Simulation summary

HfO2(-111) (monoclinic, clean surface), surface Hf atom (bonded to 6 O, and to O of the adsorbate; 1.3 Å below the adsorbate-free surface's top heavy atom) beside intact adsorbed iPrOH, coverage 0.76 per nm² | r2SCAN on r2SCAN+rVV10 geometries | initial-state Bader charge of Hf (no core hole): 2.65 e | QTAIM charge of Hf in the presence of the core hole, including the hole's charge: 2.79 e